{"compound": "Nb3B2", "space_group": "P4/mbm", "system": "(101) surface, 5.8 Å film", "method": "r²SCAN", "work function Φ [eV]": 3.68, "observed": "Nb3B2 (P4/mbm): work function = 3.37 eV (298 K)"}
{"compound": "(100) CrHfSi surface", "space_group": "Pnma", "system": "13.3 Å film", "method": "r²SCAN", "remark": "doubtful", "N(E) within ~0.2 eV of EF [states/eV per atom]": 0.476, "spin polarization near the Fermi level [%]": -5.22, "largest atomic spin magnetic moment [Bohr magnetons]": 3.478}
{"compound": "GaIn₂P₂As", "space_group": "I4̄m2", "system": "neutral lithium interstitial defect, 30-atom cell, from the pure elements", "method": "r²SCAN+D3(BJ)", "defect formation energy [eV]": 0.20}
{"compound": "Ga₂ZnIr₄Fe", "space_group": "P4/mmm", "system": "neutral iron antisite on the iridium site, 32-atom cell, from the pure elements", "method": "SevenNet-l3i5 (machine-learned potential)", "remark": "doubtful: it relaxed to a cell whose proportions differ from the given one's by over 8%", "defect formation energy [eV]": 0.59}
{"compound": "(112̄0) Zn₃Mg₂S₂Te₃ surface", "space_group": "R3m", "system": "8.4 Å film", "method": "GGA-PBEsol", "CBM depth below vacuum [eV]": 3.52}
{"compound": "(100) AgLa₆Mg₅ surface", "space_group": "Cmmm", "system": "8.2 Å film", "method": "HSE06", "work function Φ [eV]": 3.16}
{"compound": "VNb₃", "space_group": "Fm3̄m", "method": "r²SCAN", "length of lattice vector a [Å]": 6.463, "density [g/cm3]": 8.112, "mean NN distance [Å]": 2.798, "smallest interatomic separation [Å]": 2.798}
{"compound": "(010) TlLi₂Cl₃ surface", "space_group": "Immm", "system": "5.1 Å film", "method": "r²SCAN+SOC", "CBM depth below vacuum [eV]": 2.69}